Cu3Au(111) bonded to Ni2Si(101) (Co2Si structure) by r2SCAN+rVV10 -> W_sep 3.17 J m⁻², work of adhesion (capped at twice the metal surface energy) 3.17 J m⁻², θ_c 19 degrees, film–substrate separation 1.70 Å
ZnGeP2(101) [I-42d] with a CuGaSe2(101) [I-42d] overlayer, lattice match 2 by r2SCAN+rVV10 -> W_sep 1.22 J m⁻², minimum atom–atom separation across the interface 2.17 Å, dipole at the interface -0.05 eV
Cs2Se3(110) [Cmc21] on CaGeN2(100) [I-42d] by r2SCAN+rVV10 with HSE06 band edges -> valence band offset of the film with respect to the substrate 0.19 eV, conduction band offset of the film with respect to the substrate -2.18 eV
Ti2Ga3 on Ge(001) by DFT (r2SCAN) -> interface energy per unit area 0.79 J m⁻²